Task: estimate the PET-OMat-S (machine-learned potential) result for a sheet of HfTaS2TeSe.
Answer: alloy formation energy referenced to the corresponding HfTaS2Se2 and HfTaS2Te2 sheets 1.952 meV/atom